Calculated properties

1. CaFe2O4-type BaLa2O4: r2SCAN with HSE06 band edges n-type doping limit below the CBM 0.23 eV
2. juangodoyite Na2Cu(CO3)2, for T = 300 K: r²SCAN percent 4-phonon contribution to τ⁻¹ of heat-carrying phonons 11, percent of lattice heat conduction due to interband phonon tunneling 20
3. CuAl2AsSe2 (I-4m2): r²SCAN (remark: signs depend on the cell's orientation) NLO coefficient d31 2.24 pm/V
4. tetragonal La2Ni4IrSb3 (lanthanum nickel iridium antimonide) (P-4m2, no. 115): r²SCAN V_zz at the Ir nucleus 7.96 ×10²¹ V/m², asymmetry parameter of the electric field gradient at Ir 0.00
5. monoclinic AuSbO4 (Cc, no. 9): r²SCAN square root of the a-axis mean-square displacement of Au at 298 K 0.053 Å, root-mean-square displacement of gold atoms along b at 298 K 0.063 Å, r.m.s. amplitude of thermal vibration of Au along the c-axis at T = 298 K 0.053 Å, square root of the a-axis mean-square displacement of Sb at 298 K 0.054 Å, root-mean-square displacement of antimony atoms along b at 298 K 0.058 Å, r.m.s. amplitude of thermal vibration of Sb along the c-axis at T = 298 K 0.053 Å
6. orthorhombic LaTe3 (lanthanum telluride) (Cmcm, no. 63), n-type conduction: r2SCAN+SOC (remark: The undoped crystal's own electrons and holes change the coefficient by 10 μV/K or more up to 10²¹ per cm³ at 300 K, up to 10²¹ at 600 K and up to 10²¹ at 900 K, and the second set's often at heavier doping and lower temperature too. Those values hang on the overlap, and on giving electrons and holes the same relaxation time. r2SCAN can close a real gap. HSE06 gives these bands no gap) Seebeck coefficient at room temperature and a carrier concentration of 1e+20 cm⁻³ -2 μV K⁻¹, Seebeck coefficient at room temperature and a carrier concentration of 1e+21 cm⁻³ -1 μV K⁻¹
7. C12H14IN6O2S (P-1): r2SCAN+rVV10 E_above_hull 181 meV/atom, cohesive energy per atom 4.75 eV atom⁻¹, theoretical density 1.90 g/cm³, ΔH_f (incl. SOC) -0.188 eV atom⁻¹
8. NbNiPd6 (Fmmm): r2SCAN+SOC Nb orbital magnetic moment (spin quantization axis along a) -0.001 Bohr magnetons, Ni orbital magnetic moment (spin quantization axis along a) 0.050 Bohr magnetons, Nb orbital moment for magnetization along the c axis -0.003 Bohr magnetons, Ni orbital moment for magnetization along the c axis 0.042 Bohr magnetons
9. rhombohedral BaMn4Se8 (barium manganese selenide) (R-3m, no. 166): r2SCAN+SOC MCA constant 0.23 MJ/m³, E_MAE 0.13 meV per magnetic atom, μ₀H_a 1.3 T, magnetic hardness parameter 1.18, upper bound on (BH)_max 42 kJ/m³
10. hexagonal HoAuGe (holmium gold germanide) (P6_3mc, no. 186): r²SCAN V_zz at the Au nucleus 15.9 ×10²¹ V/m², asymmetry parameter of the electric field gradient at Au 0.00, Au quadrupolar coupling constant C_Q (absolute value) 210 MHz, highest NQR transition frequency for Au 105 MHz
11. tetragonal Sr2Cu3AuSn4 intermetallic (P-4m2, no. 115): r²SCAN V_zz at the Au nucleus -2.88 ×10²¹ V/m², asymmetry parameter of the electric field gradient at Au 0.00
12. orthorhombic Cu2MnGeTe2S2 (Fmm2, no. 42): r2SCAN+SOC Mn orbital moment for magnetization along [0 0.18 1] 0.018 Bohr magnetons, Mn orbital moment for magnetization along [−0.22 1 −0.10] 0.017 Bohr magnetons
13. post-aragonite BaCO3, Na-for-Ba substitution (NaBa), optimal growth conditions for forming the defect: r2SCAN with HSE06 band edges (remark: further charges may be stable) formation energy at the VBM for charge state 0 1.25 eV
14. Hf2Co2Ga (P4/mbm): r2SCAN+SOC Hf orbital moment for magnetization along the c axis -0.001 Bohr magnetons, Hf orbital magnetic moment (spin quantization axis along a) 0.004 Bohr magnetons
15. ErGa2 in contact with α-Ga2O3(0001): r²SCAN interface energy E_int -1.69 J/m2
16. NaV2Cl8 (C2/m): HSE largest unsigned sphere-projected magnetic moment among vanadium sites 1.65 Bohr magnetons
17. tetragonal CuHg2BS4 (I-4, no. 82): r²SCAN r.m.s. amplitude of thermal vibration of Cu along the c-axis at T = 298 K 0.122 Å, rms displacement of Cu perpendicular to c at 298 K 0.127 Å, r.m.s. amplitude of thermal vibration of Hg along the c-axis at T = 298 K 0.161 Å, rms displacement of Hg perpendicular to c at 298 K 0.141 Å, r.m.s. amplitude of thermal vibration of B along the c-axis at T = 298 K 0.092 Å, rms displacement of B perpendicular to c at 298 K 0.089 Å
18. monoclinic TiGe2O6 (C2/c, no. 15): r²SCAN polaron mass for holes 13 m₀
19. tetragonal ordered Ba0.5Sr1.5Zn (P4mm, no. 99): r²SCAN Fermi-level density of states 0.57 per eV per atom
20. InF3 (Pm-3m), holes: HSE06+SOC Seebeck coefficient at room temperature and a carrier concentration of 1e+20 cm⁻³ 309 μV K⁻¹, Seebeck coefficient at room temperature and a carrier concentration of 1e+21 cm⁻³ 115 μV K⁻¹
21. rhombohedral CaSb2Te4 (R-3m, no. 166), hole carriers: r2SCAN+SOC (remark: The undoped crystal's own electrons and holes change the coefficient by 10 μV/K or more up to 10¹⁸ per cm³ at 600 K and up to 10¹⁹ at 900 K, and the second set's often at heavier doping and lower temperature too. Those values, of which some even have their sign reversed, hang on the gap, and on giving electrons and holes the same relaxation time. r2SCAN usually makes a gap too narrow. HSE06 gives these bands a gap of 0.53 eV) peak τ-scaled power factor σS²/τ at 900 K under the constraint abs(S) ≥ 100 μV K⁻¹ 13 ×10¹⁰ W/(m K² s)
22. alpha-quartz GeO2 (P3_121, no. 152), native Ge interstitial (Ge_i): r2SCAN with HSE06 band edges (remark: further charges may be stable) transition level ε(2+/4+) measured from the VBM 1.49 eV, transition level ε(2+/4+) measured down from the CBM 3.97 eV
23. tetragonal Y2FeRuSi2 (yttrium iron ruthenium silicide) (P-4m2, no. 115): r2SCAN+SOC Y orbital moment for magnetization along the b axis -0.003 Bohr magnetons, Fe orbital moment for magnetization along the b axis 0.070 Bohr magnetons, Y orbital magnetic moment (spin quantization axis along a) -0.003 Bohr magnetons, Fe orbital magnetic moment (spin quantization axis along a) 0.073 Bohr magnetons
24. orthorhombic Sc4AuS2 (scandium gold sulfide) (Cmcm, no. 63): r²SCAN V_zz at the Au nucleus -21.0 ×10²¹ V/m², asymmetry parameter of the electric field gradient at Au 0.85, Au quadrupolar coupling constant C_Q (absolute value) 277 MHz, highest NQR transition frequency for Au 154 MHz
25. tetragonal BaCa2MgNi intermetallic (P4/mmm, no. 123): r²SCAN V_zz at the Ba nucleus 1.28 ×10²¹ V/m², Ba quadrupolar coupling constant C_Q (absolute value) 7.31 MHz, highest NQR transition frequency for Ba 3.66 MHz, V_zz at the Ca nucleus -4.15 ×10²¹ V/m², asymmetry parameter of the electric field gradient at Ca 0.01
26. tetragonal Hf4PdAu intermetallic (P4/mmm, no. 123), 197Au nuclear gamma resonance (NGR) spectrum: r²SCAN Au quadrupole splitting -2.35 mm/s, V_zz at the Au nucleus -22.2 ×10²¹ V/m², asymmetry parameter of the electric field gradient at Au 0.00
27. Zr2TiCo3 (Imma): r2SCAN+SOC MCA constant 0.044 MJ/m³, E_MAE 0.0085 meV per magnetic atom
28. Pnnm FeSe2(101)/Fm-3m GeTe(100) heterostructure: r2SCAN+rVV10 with HSE06 band edges valence band offset E_v(film) − E_v(substrate) -0.67 eV, conduction band offset E_c(film) − E_c(substrate) 0.62 eV
29. orthorhombic Rb3AuSi4 (rubidium gold silicide) (Pmmn, no. 59), 197Au nuclear gamma resonance (NGR) spectrum: r²SCAN Au quadrupole splitting -5.28 mm/s, V_zz at the Au nucleus -49.7 ×10²¹ V/m², asymmetry parameter of the electric field gradient at Au 0.11
30. P-43m Cu3TaSe4(110) on P-3m1 Rb2PtC2(10-10): r2SCAN+rVV10 W_sep 0.66 J/m2, interface dipole 3.75 eV
31. cubic Pt3Ga7 intermetallic (Im-3m, no. 229): r²SCAN V_zz at the Pt nucleus -12.3 ×10²¹ V/m², asymmetry parameter of the electric field gradient at Pt 0.00
32. Cr2FeNi (Cmm2): r²SCAN ⟨V_Bader⟩(Cr) 12.1 Å³, ⟨V_Bader⟩(Fe) 11.9 Å³, ⟨V_Bader⟩(Ni) 12.2 Å³